Compound & Symmetry & Case & Functional & Total energy per atom referenced to zero strain [meV/atom] & Average in-plane stress (tensile positive) [GPa] \\
\hline
AgInAt4 & I-4 & -0.8% biaxial strain in the (001) plane & DFT (PBEsol) & 0.167 & -0.093 \\